Calculated properties

With r²SCAN, we obtain for CaRhIn2 in #63 an elastic stiffness constant C11 of 95.6 GPa, an elastic stiffness constant C12 of 51.5 GPa, an elastic stiffness constant C13 of 82.0 GPa, an elastic stiffness constant C22 of 90.2 GPa, an elastic stiffness constant C23 of 47.0 GPa and an elastic stiffness constant C33 of 101 GPa. Calculations on CoTiRuO6 in #163 with r2SCAN+U yield a Vzz at the Co nucleus of 9.31 ×10²¹ V/m², an EFG asymmetry parameter η at the Co site of 0.00, an abs(CQ) for Co of 94.5 MHz, a highest pure quadrupole resonance frequency of cobalt of 20.3 MHz, a Vzz at the Ti nucleus of 0.93 ×10²¹ V/m² and an EFG asymmetry parameter η at the Ti site of 0.00.